Simulation summary

We ran DFT-r2SCAN on Al/Ta co-substituted Pca2₁ HfO2 (Al on 3.12% of cation sites, Ta on 3.12% of cation sites) (no applied stress, one SQS realization with cell contents Hf30AlTaO64) (remark: not checked against measurements) and found that its unit-cell dimension a is 5.248 Å, its unit-cell dimension along the b axis is 5.012 Å and its c is 5.048 Å. We ran HSE06 (partly with r2SCAN force constants) + T-matrix and Boltzmann transport on Al on Si's site in diamond cubic Si in Fd-3m (charge -1, no free-carrier scattering, 1e20 defects/cm³) (remark: the same calculation in r2SCAN missed its lab check on dopants that give free carriers) and found that its phonon thermal conductivity at 200 K is 238 W/mK, its phonon thermal conductivity at 400 K is 104 W/mK and its phonon thermal conductivity at 600 K is 66.2 W/mK. When an O atom (bonded to 2 In, 1 Ga and 1 Zn; 2.83 Å from the defect) at interstitial H (charge +1; as a hydroxyl; nearest metals In at 2.5 Å, Ga at 2.7 Å, In at 2.7 Å, In at 2.9 Å and Ga at 2.9 Å) in amorphous 2:1:2 indium-gallium-zinc oxide is calculated with DFT-r2SCAN (remark: not checked against measurements; a learned potential made the glass; without the cell's charged background, about 0.2 eV higher per unit of positive charge; with the core hole its sign may differ), the initial-state O 1s binding energy relative to the average for oxygen in the defect-free film is 0.26 eV and the initial-state oxygen 1s core-electron binding energy minus that of the same atom without the defect is 0.02 eV. We ran HSE06 on r2SCAN geometries on an O atom (bonded to 1 In and 2 Ga; 1.68 Å from the defect) at interstitial H (charge +1; as a hydroxyl; nearest metals In at 2.6 Å, In at 2.6 Å, In at 2.7 Å, Ga at 2.8 Å and Ga at 2.9 Å) in amorphous 3:1:2 indium-gallium-zinc oxide (remark: such values missed their lab check; a learned potential made the glass; the sign means little, as η is near 1) and found that its NQCC C_Q for ¹⁷O is 3.81 MHz. When an O vacancy defect in monoclinic HfZrO4 in Pc, #7 (ordered alloy, ground-state structure in each charge state) is calculated with DFT-HSE06 (remark: not checked against measurements), the minimum principal component of the elastic dipole tensor for q = 0 (positive = expansive) is -4.5 eV, the intermediate principal elastic dipole component, charge 0 (sign convention: positive = expansive) is -2.7 eV and the maximum eigenvalue of the elastic dipole tensor Pij for q = 0 (positive = expansive) is -0.7 eV. When a Zr atom (bonded to 4 I, and to 3 Cu of the surface) of intact adsorbed ZrI4 on adsorbate-free Cu (111) facet (θ = 1.14 nm⁻²) is calculated with r2SCAN on r2SCAN+rVV10 geometries, the Bader atomic charge q(Zr) in the electronic ground state is 1.71 e, the Q_Bader of Zr (final state, incl. core-hole charge) is 1.25 e and the adsorbate Bader electron gain in the core-hole state (overstates charge transfer) is 1.25. When the N interstitial in bixbyite In2O3 in Ia-3, #206 (lowest formation energy configuration for each q) is calculated with DD-r2SCAN (remark: not checked against measurements), the ε(3+/2+) − Ev is 1.20 eV, the pressure coefficient of the (+3/+2) charge transition level with respect to the valence band edge is -29 meV/GPa and the d[EC − ε(+3/+2)]/dP is 65 meV/GPa. When an In atom (bonded to 5 O; 3.06 Å from the defect) at an O vacancy (charge 0; the missing O was bonded to 1 In, 1 Ga and 1 Zn; nearest metals Zn at 1.7 Å, In at 1.7 Å, Ga at 2.8 Å, In at 3.1 Å and Ga at 3.3 Å) in low-density amorphous InGaZnO4 (5.24 g/cm³) is calculated with HSE06 on r2SCAN geometries (remark: such values missed their lab check, which had only other elements; a learned potential made the glass), the indium-115 quadrupolar coupling C_Q is 229 MHz. When the reaction O-H* + benzaldehyde → O-(benzaldehyde·H)* on methylated amorphous SiO2 as a model for SiOCH, with 2.8 Si–CH3 nm⁻² and 1.4 OH nm⁻² (1.45 nm² surface unit cell) is calculated with ωB97M-V//r2SCAN+rVV10 (remark: not checked against measurements; one patch of a glass that a learned potential made; the slab may have a lower form), the energy change of reaction from isolated reactants to adsorbed products is -0.67 eV. We ran optB88-vdW//r2SCAN+rVV10 on MoO2Cl2 adsorbed on a full inhibitor layer of butylphosphonic acid (bound by BuPO3H2 → PC4H10O3* + ½ H2; 5.4 per nm²) on bare (110) face of tungsten (1.48 nm² surface unit cell) (remark: not checked against measurements; the adsorbed precursor is ionized, so this holds only at about one per cell) and found that its molecular E_ads, negative for exothermic adsorption is -1.13 eV. When the gas-phase dissociation Ga(O)Me → GaO + CH3 is calculated with ωB97M-V//ωB97X-D3(BJ) (remark: not checked against measurements), the bond strength (BDE, 0 K) is 2.87 eV. When a pair of neutral Na and Zn atoms in vacuum (lowest-energy electronic solution found) is calculated with scalar-relativistic r2SCAN, the energy of the HOMO with the atoms 1 Å apart is -3.33 eV, the energy of the HOMO with the atoms 1.1 Å apart is -3.12 eV, the energy of the HOMO with the atoms 1.2 Å apart is -2.96 eV, the energy of the HOMO with the atoms 1.3 Å apart is -2.83 eV, the energy of the HOMO with the atoms 1.4 Å apart is -2.72 eV and the energy of the HOMO with the atoms 1.5 Å apart is -2.62 eV. When lone yttrium atom on a free-standing one-layer 1T-TiS2 membrane with two S vacancies, one in each face and as near each other as possible (at the first-order saddle point of the penetration path) is calculated with r2SCAN+rVV10, the deformation energy, E_def, of the 2D sheet is 3.11 eV. We ran LAK on r2SCAN geometries on an In atom (neighbours O at 2.10, 2.11, 2.12, 2.14 and 2.23 Å; nearest metal Ga at 3.05 Å; 2.47 Å from the defect) at interstitial H (charge 0; as H on metal; nearest metals Ga at 1.9 Å, In at 2.4 Å, In at 2.5 Å, In at 2.6 Å and Ga at 2.9 Å) in amorphous In-Ga-Zn oxide (In:Ga:Zn = 3:2:1) (remark: a learned potential made the glass; the isotropic part lacks core polarization; this form is never the stable one in HSE06) and found that its isotropic ¹¹⁵In HFCC is -123 MHz, its principal value of A(¹¹⁵In) with the smallest magnitude is -120 MHz, its ¹¹⁵In hyperfine coupling tensor principal component (intermediate in magnitude) is -123 MHz and its largest-magnitude principal value of the ¹¹⁵In hyperfine tensor is -125 MHz. We ran B2GP-PLYP-D3(BJ)//ωB97X-D3(BJ) on ion-pair production in the gas phase (e + BCl2 → BCl⁺ + Cl⁻ + e) (remark: not checked against measurements) and found that its thermodynamic threshold energy at 0 K is 9.75 eV. We ran DFT-PBEsol on the tetragonal polymorph of HfO2 (P42/nmc) with 12.5% of its cation sites taken by La and 12.5% by Nb (no applied stress, one SQS realization with cell contents Hf24La4Nb4O64) (remark: the same calculation in r2SCAN+rVV10 missed its lab check; the tetragonal cell is distorted, and is tetragonal only on average) and found that its mean static dielectric constant at fixed strain is 42.3, its smallest principal static relative permittivity, strain-clamped is 26.9, its intermediate principal static κ at fixed strain is 45.8 and its maximum principal value of the clamped static dielectric tensor (constant strain) is 54.3.